Relaxed structures from a DFT study of an O vacancy near the interface of orthorhombic HfO2(100) on amorphous Al2O3

They can include metastable forms and reference structures, such as a clean host or a free molecule. Learned potentials proposed many of the starting structures, and made any amorphous part.

A periodic cell (Al108Hf100O361), relaxed in HSE06:
569
Lattice="11.312 11.2991 0 -11.2096 11.2991 0 0 0 24.4026" pbc="T T T"
O 7.16 15.232 0.021
O -7.645 8.141 0.106
O 3.559 8.162 0.098
O -3.84 8.747 0.142
O -6.762 10.719 0.078
O 4.52 10.723 0.095
O -5.006 12.839 0.12
O 6.299 12.838 0.115
O 1.404 3.409 0.152
O -2.673 6.122 0.155
O 1.442 14.703 0.159
O -6.471 15.837 0.176
O 4.747 15.767 0.241
O -2.646 17.444 0.159
O 7.494 9.021 0.408
O -1.206 10.058 0.358
O 10.057 10.091 0.396
O -2.283 13.464 0.438
O -0.159 6.477 0.519
O -9.426 10.965 0.525
O 1.836 10.964 0.515
O 9.06 13.504 0.513
O -0.135 17.775 0.537
Hf 6.484 10.949 0.915
Hf -4.839 10.991 0.923
Hf 4.159 6.408 1.01
Hf 4.192 17.653 1.049
Hf -2.421 4.251 1.132
Hf -9.295 12.965 1.109
Hf 1.964 12.963 1.117
Hf -2.398 15.571 1.121
Hf -0.188 8.34 1.21
Hf -0.14 19.655 1.218
Hf 1.086 5.083 1.397
Hf -5.665 14.301 1.449
Hf 1.114 16.37 1.411
Hf -3.735 7.214 1.498
Hf -8.005 9.693 1.456
Hf 3.272 9.715 1.466
Hf -1.357 11.928 1.535
Hf 5.599 14.284 1.457
Hf -3.672 18.588 1.473
Hf 9.927 11.959 1.573
O -7.429 13.124 1.801
O 3.82 13.105 1.819
O -3.102 10.919 1.966
O -0.645 4.066 2.08
O 5.939 6.18 2.077
O 1.551 8.585 2.067
O 8.177 11.03 2.065
O -0.624 15.32 2.05
O 1.601 19.859 2.069
O -5.349 6.193 2.235
O -1.826 7.922 2.394
O -6.158 10.177 2.446
O -1.744 19.233 2.435
O 0.468 1.174 2.495
O 2.826 5.668 2.477
O 5.125 10.181 2.467
O 0.492 12.455 2.476
O -3.905 14.719 2.51
O 7.364 14.711 2.538
O 2.856 16.934 2.508
O -7.4 7.973 2.722
O 3.881 7.987 2.7
O -5.161 12.523 2.697
O 6.091 12.536 2.727
O 1.653 3.421 2.755
O -2.915 5.663 2.774
O -0.701 10.248 2.826
O 1.678 14.701 2.763
O -2.865 16.979 2.761
O -0.626 21.554 2.848
O 0.416 6.386 3.108
O -4.153 8.529 3.115
O -8.583 10.888 3.128
O 2.675 10.891 3.13
O 0.461 17.65 3.125
O 7.127 8.51 3.175
O -1.83 13.071 3.196
O 9.469 13.105 3.245
O 4.943 15.242 3.206
O -6.314 15.27 3.173
Hf -2.461 9.632 3.687
Hf 8.816 9.649 3.708
Hf -6.86 11.932 3.709
Hf 4.405 11.943 3.716
Hf -0.12 2.912 3.766
Hf -4.674 5.106 3.834
Hf 2.137 7.415 3.753
Hf -0.096 14.193 3.753
Hf -4.62 16.432 3.795
Hf 2.175 18.699 3.773
Hf 3.089 4.087 4.087
Hf -1.394 6.345 4.059
Hf -5.931 8.608 4.079
Hf 5.332 8.638 4.08
Hf -10.421 10.867 4.102
Hf 0.827 10.858 4.088
Hf -3.665 13.135 4.061
Hf 7.606 13.118 4.059
Hf 3.131 15.373 4.096
Hf -1.357 17.661 4.063
O 5.427 6.571 4.634
O 0.967 8.826 4.645
O -3.545 11.075 4.625
O -8.012 13.323 4.615
O 3.236 13.319 4.626
O -1.236 15.624 4.649
O -1.264 4.331 4.674
O -5.81 6.579 4.703
O 7.719 11.065 4.666
O 1.021 20.124 4.654
O 0.18 1.304 5.119
O 2.427 5.824 5.09
O -2.059 8.084 5.064
O -6.562 10.362 5.096
O 4.688 10.373 5.114
O 0.213 12.596 5.103
O -4.288 14.855 5.128
O 2.478 17.116 5.112
O -2.009 19.399 5.094
O 6.982 14.826 5.16
O 3.562 8.1 5.348
O -5.411 12.601 5.35
O -3.142 17.128 5.341
O 1.333 3.551 5.378
O -3.186 5.811 5.354
O -7.7 8.092 5.36
O -0.921 10.34 5.396
O 10.349 10.345 5.408
O 5.848 12.594 5.366
O 1.365 14.844 5.379
O -0.172 6.562 5.809
O -4.657 8.829 5.806
O 6.575 8.822 5.83
O -9.155 11.063 5.835
O 2.087 11.059 5.832
O -2.405 13.336 5.814
O 8.864 13.33 5.836
O -6.877 15.589 5.825
O 4.384 15.585 5.837
O -0.127 17.858 5.814
Hf -2.543 4.071 6.388
Hf 4.22 6.346 6.367
Hf -0.287 8.605 6.37
Hf -4.766 10.862 6.367
Hf 6.492 10.864 6.386
Hf -9.254 13.096 6.382
Hf 2.001 13.09 6.38
Hf -2.497 15.384 6.372
Hf 4.271 17.638 6.387
Hf -0.235 19.904 6.382
Hf 0.966 5.13 6.705
Hf -3.519 7.389 6.698
Hf -8 9.655 6.73
Hf 3.258 9.661 6.727
Hf -1.265 11.918 6.701
Hf 10.001 11.92 6.715
Hf -5.732 14.166 6.72
Hf 5.533 14.16 6.729
Hf 1.015 16.425 6.709
Hf -3.465 18.699 6.702
O 6.058 6.233 7.228
O -0.717 3.967 7.297
O -5.2 6.234 7.253
O 1.535 8.551 7.285
O -2.969 10.779 7.298
O 8.294 10.778 7.316
O -7.434 13.009 7.293
O 3.82 13.005 7.297
O -0.677 15.267 7.287
O 1.589 19.848 7.293
O 0.478 1.121 7.717
O 2.74 5.658 7.672
O -1.753 7.927 7.737
O 0.518 12.419 7.708
O -3.964 14.709 7.721
O 7.3 14.704 7.744
O 2.787 16.947 7.692
O -6.209 10.17 7.772
O 5.047 10.17 7.789
O -1.697 19.229 7.752
O 1.622 3.38 8.024
O -2.832 5.645 7.962
O -7.361 7.917 7.974
O 3.9 7.921 7.965
O -0.638 10.162 7.99
O -5.078 12.444 8.006
O 6.181 12.441 8.017
O 1.664 14.676 8.024
O -2.784 16.95 7.953
O -0.581 21.461 8
O 0.4 6.258 8.445
O -4.094 8.476 8.45
O 0.449 17.557 8.448
O 7.169 8.474 8.458
O -8.555 10.756 8.494
O 2.7 10.758 8.492
O -1.83 13.05 8.47
O 9.438 13.052 8.484
O -6.308 15.262 8.473
O 4.952 15.26 8.482
Hf -0.18 2.849 9.02
Hf -4.649 5.128 8.988
Hf 2.13 7.352 8.972
Hf -2.426 9.669 9.042
Hf -6.824 11.87 9.021
Hf 4.431 11.872 9.027
Hf -0.137 14.147 9.013
Hf -4.598 16.431 8.976
Hf 2.179 18.649 8.981
Hf 8.838 9.672 9.052
Hf 3.105 3.983 9.348
Hf -1.405 6.355 9.334
Hf -10.419 10.764 9.284
Hf 0.835 10.762 9.278
Hf 3.149 15.286 9.348
Hf -1.357 17.657 9.335
Hf -5.882 8.532 9.385
Hf 5.376 8.538 9.384
Hf -3.628 13.127 9.398
Hf 7.635 13.128 9.408
O -5.903 6.495 9.818
O 5.358 6.495 9.809
O 0.942 8.756 9.902
O -8.017 13.247 9.924
O 3.239 13.25 9.924
O 0.994 20.056 9.908
O -1.22 4.332 9.991
O -3.571 11.103 9.955
O 7.693 11.105 9.967
O -1.177 15.63 9.982
O 2.455 5.715 10.207
O 2.499 17.014 10.219
O 0.201 1.191 10.277
O 0.249 12.49 10.271
O -4.213 14.872 10.315
O 7.044 14.869 10.332
O -1.995 8.084 10.386
O -1.944 19.384 10.395
O -3.225 5.848 10.516
O -6.531 10.298 10.48
O 4.727 10.301 10.489
O -3.177 17.151 10.512
O -7.745 8.027 10.632
O 3.517 8.029 10.627
O -0.985 10.381 10.59
O 10.276 10.383 10.598
O 1.309 3.462 10.693
O -5.489 12.63 10.687
O 5.769 12.629 10.691
O 1.354 14.761 10.693
O -4.53 8.844 11.004
O 6.729 8.846 11.007
O -0.19 6.579 11.171
O -9.163 10.879 11.176
O 2.095 10.878 11.176
O -2.366 13.31 11.151
O 8.897 13.312 11.159
O -6.869 15.517 11.213
O 4.388 15.518 11.215
O -0.141 17.877 11.172
Hf -9.342 12.854 11.494
Hf 1.915 12.854 11.491
Hf -2.672 4.13 11.629
Hf 4.082 6.253 11.595
Hf -0.247 8.703 11.615
Hf -2.621 15.429 11.62
Hf 4.132 17.551 11.601
Hf -0.196 20.002 11.62
Hf -4.772 10.808 11.675
Hf 6.489 10.809 11.681
Hf 0.785 5.018 11.882
Hf -3.424 7.373 11.935
Hf 0.839 16.318 11.885
Hf -3.373 18.674 11.936
Hf -7.887 9.502 12.088
Hf 3.378 9.503 12.088
Hf -1.243 11.897 12.14
Hf 10.018 11.897 12.149
Hf -5.902 14.016 12.199
Hf 5.358 14.019 12.199
O -5.382 6.773 12.331
O 5.88 6.772 12.33
O -0.864 4.079 12.645
O -0.815 15.375 12.639
O 2.355 5.884 12.703
O -2.868 10.621 12.659
O 8.39 10.626 12.676
O -7.817 13.249 12.737
O 3.44 13.251 12.734
O 2.407 17.182 12.71
O 1.49 8.49 12.757
O 1.538 19.785 12.762
O 0.394 1.617 12.902
O 0.441 12.915 12.899
O -4.128 14.672 12.942
O 7.134 14.667 12.947
O -2.966 5.669 13.074
O -1.625 8.042 13.082
O -0.205 10.294 13.075
O -2.91 16.968 13.069
O -1.575 19.346 13.086
O -0.153 21.594 13.079
O -6.079 9.773 13.153
O 5.19 9.767 13.165
O -5.116 12.215 13.181
O 6.136 12.213 13.186
O -7.463 7.674 13.395
O 3.8 7.672 13.387
O -3.905 8.205 13.808
O 7.356 8.202 13.814
O -1.869 1.923 13.897
Al -0.339 2.939 13.931
O 1.356 3.847 13.882
Al -5.659 7.742 13.869
Al 5.602 7.746 13.869
O -8.419 10.392 13.874
O 2.852 10.393 13.875
O -1.824 13.222 13.894
Al -0.292 14.237 13.928
O 1.402 15.146 13.88
Al 2.099 7.122 14.011
Al -2.624 9.463 14.034
Al 8.632 9.463 14.049
Al 2.146 18.421 14.016
O -6.812 15.048 14.125
O 4.443 15.053 14.121
Al 2.869 2.864 14.167
Al 1.183 9.867 14.158
Al 2.916 14.165 14.163
Al 1.227 21.165 14.169
Al -3.325 13.995 14.339
Al 7.937 13.989 14.342
O 0.307 6.326 14.425
O 0.355 17.622 14.419
Al -3.608 5.689 14.716
Al -1.134 7.309 14.691
Al -3.553 16.987 14.709
Al -1.074 18.615 14.686
O -5.359 6.035 14.782
O 5.909 6.036 14.782
Al -4.855 11.626 14.809
Al 6.407 11.618 14.81
Al -7.08 9.899 14.978
Al 4.185 9.901 14.987
Al 4.458 5.125 15.184
O -3.523 10.505 15.211
O 7.734 10.5 15.234
Al 4.498 16.426 15.183
O 2.748 5.779 15.333
O 1.573 8.379 15.256
O 2.785 17.078 15.337
O 1.607 19.676 15.263
O -3.195 4.097 15.404
Al 0.958 4.927 15.378
O -1.274 9.003 15.351
O -3.142 15.399 15.411
Al 1.002 16.226 15.379
O -1.224 20.303 15.358
O -6.032 8.475 15.459
O 5.225 8.467 15.466
O -4.269 13.109 15.481
O 7.007 13.092 15.483
O -8.909 13.39 15.539
O 2.352 13.394 15.536
O -0.497 3.823 15.575
O -10.513 10.927 15.608
O 0.763 10.928 15.596
O -0.449 15.12 15.575
O -2.379 6.559 15.701
O -2.321 17.86 15.693
O -6.237 11.274 15.775
O 5.036 11.268 15.791
O -8.064 9.899 16.496
Al -0.303 9.916 16.539
O 3.204 9.906 16.506
Al -9.591 12.187 16.495
Al 1.684 12.184 16.495
Al -0.267 21.216 16.557
Al -1.926 3.932 16.654
Al -1.87 15.229 16.663
O 4.425 4.854 16.939
Al 2.187 8.6 16.916
Al -3.099 10.242 16.899
Al 8.141 10.248 16.93
O 4.456 16.152 16.936
Al 2.221 19.904 16.925
Al -5.187 8.092 16.965
Al 6.073 8.085 16.973
O 1.148 5.215 17.195
Al -3.929 13.269 17.176
Al 7.329 13.262 17.18
O 1.176 16.528 17.201
O -2.239 2.286 17.298
O -3.454 8.574 17.278
O 7.809 8.569 17.281
O -2.185 13.585 17.305
O -4.652 6.412 17.407
O -1.508 10.83 17.388
O 9.739 10.829 17.42
O -4.582 17.708 17.416
Al 2.902 5.64 17.45
Al -6.956 10.945 17.46
Al 4.316 10.939 17.479
Al 2.937 16.942 17.45
Al -2.748 6.839 17.618
Al -2.686 18.136 17.573
O 0.426 1.351 17.741
O 3.077 7.358 17.743
O -3.984 11.562 17.693
O 7.272 11.568 17.743
O 0.487 12.642 17.738
O 3.115 18.66 17.743
O 0.7 9.136 17.773
O -8.443 11.943 17.836
O 2.843 11.963 17.836
O 0.732 20.432 17.791
O -5.953 9.368 17.885
O 5.314 9.354 17.899
O 6.442 14.483 17.91
Al -5.306 16.13 17.917
Al 5.943 16.124 17.897
O -2.307 5.047 17.967
O -4.804 14.482 17.952
O -2.248 16.361 17.97
O -0.995 7.134 18.221
Al -1.176 12.424 18.265
Al 10.08 12.44 18.257
O -0.976 18.453 18.253
Al 0.196 5.839 18.561
Al 0.223 17.151 18.573
O -6.198 11.525 19.009
O 5.065 11.471 19.062
Al -9.602 12.391 19.144
Al 1.675 12.417 19.14
O 3.079 5.336 19.27
Al 0.017 8.316 19.264
O 3.129 16.646 19.273
Al 0.038 19.619 19.302
Al -4.336 11.373 19.406
O 1.19 6.992 19.453
Al 6.932 11.373 19.473
O 1.229 18.298 19.461
Al -6.289 9.219 19.578
Al 4.982 9.227 19.598
O 1.655 2.849 19.707
O -3.332 6.78 19.709
Al 3.025 7.244 19.73
O 1.711 14.177 19.699
O -5.422 16.208 19.683
O 5.849 16.222 19.661
Al 3.076 18.536 19.725
O -1.112 2.134 19.774
O -0.465 4.746 19.768
O -6.307 7.475 19.844
O -8.071 9.188 19.811
O 3.193 9.198 19.819
O -1.032 13.455 19.761
O -0.429 16.076 19.803
O -3.344 18.059 19.833
Al -2.274 5.133 19.941
O 4.938 7.473 19.871
O -10.762 11.145 19.945
O 0.522 11.157 19.934
O -2.388 11.498 19.87
O 8.822 11.492 19.946
Al -2.241 16.458 19.987
O -1.499 8.871 20.115
Al 3.043 3.868 20.2
Al 3.097 15.185 20.213
O -1.486 20.153 20.201
O -3.199 3.698 20.3
Al -5.008 6.442 20.324
O -4.824 9.954 20.322
O -4.385 12.879 20.294
O 6.829 12.905 20.349
O -6.789 14.092 20.265
O 4.471 14.106 20.292
O -3.14 14.999 20.298
Al 0.08 3.217 20.397
Al 6.193 6.415 20.404
O 6.476 9.909 20.357
Al -6.822 12.349 20.418
Al 4.456 12.356 20.446
Al 0.14 14.541 20.402
Al -4.961 14.604 20.378
Al 6.28 14.656 20.439
O -8.503 11.86 20.499
O 2.766 11.886 20.499
Al -1.028 10.542 20.631
Al -2.62 13.287 20.59
Al 8.612 13.286 20.625
Al -9.234 10.213 20.724
Al 2.027 10.237 20.713
Al 10.205 10.546 20.668
O 0.786 8.937 20.94
O 0.832 20.233 20.955
Al -2.413 7.671 21.124
Al -2.427 18.963 21.23
O -1.999 5.979 21.56
O -1.974 17.27 21.631
O 2.951 7.181 21.762
O 3.052 18.47 21.777
O 2.526 4.281 21.901
O 5.021 11.549 21.938
O -6.237 11.583 21.925
O 2.572 15.606 21.91
O -3.556 8.684 22.049
O 0.221 2.774 22.103
O -4.898 6.239 22.062
Al 6.286 10.172 22.101
Al -4.955 10.259 22.068
O 0.298 14.086 22.106
O 6.118 6.121 22.171
O 7.577 8.529 22.237
O -4.995 14.602 22.22
O -2.438 13.331 22.349
O 6.22 14.791 22.259
O 0.449 6.327 22.423
Al 0.268 8.085 22.377
O -8.508 10.075 22.4
O 2.705 10.115 22.408
O -1.006 10.554 22.381
O 10.255 10.565 22.412
O 8.76 13.374 22.394
O 0.496 17.663 22.44
Al 0.293 19.417 22.401
O 5.174 8.838 22.52
O -5.998 8.872 22.518
Al 2.112 5.88 22.611
Al 2.158 17.205 22.626
Al -7.697 8.532 22.784
Al 3.472 8.549 22.779
Al 1.795 2.979 22.889
O -1.438 7.98 22.882
Al 1.871 14.294 22.9
O -1.407 19.31 22.93
Al -4.723 7.762 23.098
Al -7.575 11.438 23.094
Al 3.692 11.44 23.115
Al 6.301 7.611 23.244
Al -1.247 6.002 23.279
O -3.838 10.877 23.328
O 7.423 10.868 23.277
Al 7.284 13.761 23.345
Al -5.234 16.007 23.269
Al -1.194 17.308 23.31
Al -1.104 2.489 23.411
Al -2.438 9.578 23.37
O -8.46 12.914 23.384
O 2.814 12.924 23.4
Al -3.858 13.652 23.404
Al -1.028 13.787 23.389
Al 6.079 16.254 23.386
Al 8.775 9.579 23.451
O -1.247 4.24 23.772
O 0.82 8.91 23.799
Al 0.281 10.658 23.776
O -1.208 15.533 23.78
O 0.864 20.23 23.82
Al 0.313 21.974 23.798
O -0.108 1.132 24.215
O -0.078 12.415 24.209
O 2.442 5.815 24.326
O -5.352 6.662 24.322
O 2.468 17.121 24.35
O -4.097 15.198 24.382
